Calculated properties

formula	system	functional	remark	A_iso(⁶⁹Ga) [MHz]	⁶⁹Ga hyperfine tensor principal component with the smallest absolute value [MHz]	⁶⁹Ga hyperfine coupling A_yy (intermediate-magnitude principal value) [MHz]	⁶⁹Ga HFC tensor principal value of greatest magnitude [MHz]
gallium zinc oxide (amorphous, 1 Ga per 2 Zn)	Ga atom (neighbours O at 1.82, 1.83, 1.87 and 1.90 Å; nearest metal Zn at 3.03 Å; 4.18 Å from the defect) at interstitial H (charge 0; as H on metal; nearest metals Zn at 1.7 Å, Ga at 1.9 Å, Ga at 2.7 Å, Zn at 2.9 Å and Ga at 2.9 Å)	HSE06 on r²SCAN geometries	a learned potential made the glass; the structure isn't a minimum in HSE06; this method's Ga and In couplings were 30 to 70% too small in two measured radicals; the isotropic part lacks core polarization; this form is never the stable one in HSE06	18.7	14.9	15.2	26.0
a-Ga2O3	Ga atom (neighbours O at 1.82, 1.86, 1.86 and 1.87 Å; nearest metal Ga at 3.11 Å; 4.95 Å from the defect) at an O vacancy holding one H (charge 0; as H on metal; the missing O was bonded to 3 Ga; nearest metals Ga at 1.1 Å, Ga at 1.8 Å, Ga at 3.0 Å, Ga at 3.5 Å and Ga at 3.7 Å)	HSE06 on r²SCAN geometries	not checked against measurements; a learned potential made the glass; this method's Ga and In couplings were 30 to 70% too small in two measured radicals; the isotropic part lacks core polarization; this form is never the stable one in HSE06	11.5	10.9	11.0	12.6
gallium zinc oxide (amorphous, 5 Ga per 1 Zn)	Ga atom (neighbours O at 1.86, 1.87 and 1.87 Å; nearest metal Ga at 2.94 Å; 1.53 Å from the defect) with the most spin in its sphere at an O vacancy (charge +1; the missing O was bonded to 2 Ga and 1 Zn; nearest metals Ga at 1.5 Å, Zn at 2.3 Å, Ga at 2.4 Å, Ga at 3.0 Å and Zn at 3.5 Å)	DFT-r2SCAN	not checked against measurements; a learned potential made the glass; this method's Ga and In couplings were 30 to 70% too small in two measured radicals; the isotropic part lacks core polarization; this form is never the stable one in HSE06	2801	2716	2717	2970
a-InGaZnO4	Ga atom (neighbours O at 1.80, 1.87, 1.87 and 1.89 Å; nearest metal Ga at 3.12 Å; 3.16 Å from the defect) at interstitial H (charge 0; as H on metal; nearest metals Zn at 1.9 Å, In at 2.7 Å, Ga at 2.9 Å, Ga at 3.2 Å and In at 3.2 Å)	HSE06 on r²SCAN geometries	a learned potential made the glass; the structure isn't a minimum in HSE06; this method's Ga and In couplings were 30 to 70% too small in two measured radicals; the isotropic part lacks core polarization; this form is never the stable one in HSE06	-16.6	-15.6	-16.8	-17.4
amorphous In-Ga-Zn-O (In:Ga:Zn = 1:3:2)	Ga atom (neighbours O at 1.83, 1.88, 1.95 and 2.07 Å; nearest metal Ga at 2.99 Å; 1.67 Å from the defect) at an O vacancy (charge +1; the missing O was bonded to 3 Ga; nearest metals Ga at 1.7 Å, Ga at 1.7 Å, Zn at 3.1 Å, Ga at 3.3 Å and Zn at 3.3 Å)	HSE06 on r²SCAN geometries	not checked against measurements; a learned potential made the glass; this method's Ga and In couplings were 30 to 70% too small in two measured radicals; the isotropic part lacks core polarization; this form is never the stable one in HSE06	298	271	273	349
amorphous In-Ga-Zn-O (In:Ga:Zn = 1:2:1)	Ga atom (neighbours O at 1.86, 1.87 and 1.94 Å; H at 2.19 Å; nearest metal Zn at 2.72 Å; 1.88 Å from the defect) with the most spin in its sphere at an O vacancy holding one H (charge 0; as H on metal; the missing O was bonded to 2 In and 1 Ga; nearest metals Zn at 1.7 Å, Ga at 1.9 Å, In at 2.4 Å, In at 2.5 Å and In at 3.8 Å)	DFT-r2SCAN	not checked against measurements; a learned potential made the glass; it may ionize in a larger cell; this method's Ga and In couplings were 30 to 70% too small in two measured radicals; the isotropic part lacks core polarization; this form is never the stable one in HSE06	2507	2453	2453	2617
amorphous In-Ga-Zn-O (In:Ga:Zn = 4:1:1)	Ga atom (neighbours O at 1.79, 1.82 and 1.87 Å; nearest metal Zn at 2.74 Å; 1.77 Å from the defect) with the most spin in its sphere at an O vacancy (charge +1; the missing O was bonded to 1 In, 1 Ga and 2 Zn; nearest metals Ga at 1.8 Å, In at 2.3 Å, Zn at 2.3 Å, Zn at 2.5 Å and Zn at 3.4 Å)	DFT-r2SCAN	not checked against measurements; a learned potential made the glass; it may ionize in a larger cell; this method's Ga and In couplings were 30 to 70% too small in two measured radicals; the isotropic part lacks core polarization; this form is never the stable one in HSE06	1543	1480	1482	1668
gallium zinc oxide (amorphous, 2 Ga per 1 Zn)	Ga atom (neighbours O at 1.85, 1.88, 1.89 and 1.96 Å; H at 1.88 and 2.13 Å; nearest metal Ga at 2.98 Å; 1.88 Å from the defect) at an O vacancy holding two H (charge +1; as two H on metals; the missing O was bonded to 2 Ga and 1 Zn; nearest metals Zn at 1.8 Å, Ga at 1.9 Å, Ga at 2.2 Å, Ga at 3.0 Å and Ga at 3.3 Å)	HSE06 on r²SCAN geometries	a learned potential made the glass; the structure isn't a minimum in HSE06; this method's Ga and In couplings were 30 to 70% too small in two measured radicals; the isotropic part lacks core polarization; this form is never the stable one in HSE06	-62.2	-45.2	-70.3	-71.0
amorphous In-Ga-Zn-O (In:Ga:Zn = 2:1:2)	Ga atom (neighbours O at 1.81, 1.85, 1.90 and 1.93 Å; nearest metal Zn at 3.09 Å; 4.44 Å from the defect) at an O vacancy (charge +1; the missing O was bonded to 2 Ga and 1 Zn; nearest metals Ga at 1.6 Å, Zn at 2.2 Å, Ga at 2.7 Å, Zn at 2.9 Å and Ga at 3.4 Å)	LAK on r²SCAN geometries	not checked against measurements; a learned potential made the glass; the isotropic part lacks core polarization; this form is never the stable one in HSE06	82.7	78.8	79.6	89.5
amorphous Ga-Zn oxide (Ga:Zn = 1:1)	Ga atom (neighbours O at 1.84, 1.87 and 1.98 Å; nearest metal Ga at 2.86 Å; 1.95 Å from the defect) with the most spin in its sphere at an O vacancy holding one H (charge 0; as H on metal; the missing O was bonded to 2 Ga and 1 Zn; nearest metals Ga at 1.6 Å, Ga at 2.0 Å, Zn at 2.2 Å, Ga at 3.3 Å and Ga at 3.5 Å)	HSE06 on r²SCAN geometries	not checked against measurements; a learned potential made the glass; it may ionize in a larger cell; this method's Ga and In couplings were 30 to 70% too small in two measured radicals; the isotropic part lacks core polarization; this form is never the stable one in HSE06	3819	3745	3746	3967
gallium zinc oxide (amorphous, 1 Ga per 5 Zn)	Ga atom (neighbours O at 1.84, 1.85 and 1.87 Å; nearest metal Zn at 2.91 Å; 1.74 Å from the defect) with the most spin in its sphere at an O vacancy (charge +1; the missing O was bonded to 1 Ga and 3 Zn; nearest metals Ga at 1.7 Å, Zn at 1.9 Å, Zn at 2.5 Å, Zn at 2.7 Å and Ga at 3.2 Å)	DFT-r2SCAN	not checked against measurements; a learned potential made the glass; this method's Ga and In couplings were 30 to 70% too small in two measured radicals; the isotropic part lacks core polarization; this form is never the stable one in HSE06	2019	1949	1951	2158
amorphous In-Ga-Zn oxide (In:Ga:Zn = 1:3:6)	Ga atom (neighbours O at 1.82, 1.82, 1.86 and 1.90 Å; nearest metal Zn at 2.93 Å; 6.77 Å from the defect) at an O vacancy holding one H (charge 0; as H on metal; the missing O was bonded to 2 In, 1 Ga and 1 Zn; nearest metals In at 1.9 Å, Zn at 2.0 Å, Ga at 2.6 Å, In at 2.6 Å and Zn at 3.0 Å)	DFT-r2SCAN	not checked against measurements; a learned potential made the glass; this method's Ga and In couplings were 30 to 70% too small in two measured radicals; the isotropic part lacks core polarization; this form is never the stable one in HSE06	41.4	40.2	40.2	43.7
amorphous In-Ga-Zn oxide (In:Ga:Zn = 2:1:1)	Ga atom (neighbours O at 1.84, 1.86 and 1.95 Å; nearest metal Zn at 2.83 Å; 1.81 Å from the defect) with the most spin in its sphere at an O vacancy (charge +1; the missing O was bonded to 1 Ga and 2 Zn; nearest metals Ga at 1.8 Å, Zn at 2.0 Å, Zn at 2.8 Å, Zn at 3.0 Å and Zn at 3.3 Å)	DFT-r2SCAN	not checked against measurements; a learned potential made the glass; this method's Ga and In couplings were 30 to 70% too small in two measured radicals; the isotropic part lacks core polarization; this form is never the stable one in HSE06	2224	2147	2149	2376
indium gallium oxide (amorphous, 1 In per 5 Ga)	Ga atom (neighbours O at 1.81, 1.86, 1.88 and 1.89 Å; nearest metal Ga at 3.04 Å; 4.7 Å from the defect) at an O vacancy (charge +1; the missing O was bonded to 3 Ga; nearest metals Ga at 1.5 Å, Ga at 2.4 Å, Ga at 2.7 Å, Ga at 2.8 Å and Ga at 3.1 Å)	HSE06 on r²SCAN geometries	not checked against measurements; a learned potential made the glass; it may ionize in a larger cell; this method's Ga and In couplings were 30 to 70% too small in two measured radicals; the isotropic part lacks core polarization; this form is never the stable one in HSE06	194	190	190	202
amorphous In-Ga-Zn-O (In:Ga:Zn = 1:4:1)	Ga atom (neighbours O at 1.82, 1.85, 1.86 and 1.89 Å; nearest metal Ga at 3.14 Å; 4.35 Å from the defect) at an O vacancy (charge +1; the missing O was bonded to 1 In and 2 Ga; nearest metals In at 1.2 Å, Ga at 2.6 Å, Ga at 3.1 Å, Ga at 3.3 Å and Zn at 3.4 Å)	DFT-r2SCAN	not checked against measurements; a learned potential made the glass; this method's Ga and In couplings were 30 to 70% too small in two measured radicals; the isotropic part lacks core polarization; this form is never the stable one in HSE06	43.9	40.8	41.3	49.6
amorphous In-Ga-Zn-O (In:Ga:Zn = 1:1:2)	Ga atom (neighbours O at 1.83, 1.84 and 1.97 Å; H at 1.61 Å; nearest metal Zn at 2.93 Å; 1.61 Å from the defect) at an O vacancy holding one H (charge 0; as H on metal; the missing O was bonded to 1 In, 1 Ga and 2 Zn; nearest metals Ga at 1.8 Å, Zn at 2.3 Å, In at 2.5 Å, Zn at 2.5 Å and Ga at 3.4 Å)	LAK on r²SCAN geometries	not checked against measurements; a learned potential made the glass; the isotropic part lacks core polarization; this form is never the stable one in HSE06	360	342	343	394
amorphous In-Ga-Zn-O (In:Ga:Zn = 5:1:3)	Ga atom (neighbours O at 1.82, 1.86 and 1.87 Å; nearest metal Zn at 2.63 Å; 1.84 Å from the defect) with the most spin in its sphere at an O vacancy (charge +1; the missing O was bonded to 2 In, 1 Ga and 1 Zn; nearest metals Ga at 1.8 Å, Zn at 2.0 Å, In at 2.5 Å, In at 3.0 Å and Ga at 3.5 Å)	HSE06 on r²SCAN geometries	not checked against measurements; a learned potential made the glass; this method's Ga and In couplings were 30 to 70% too small in two measured radicals; the isotropic part lacks core polarization; this form is never the stable one in HSE06	1403	1324	1325	1558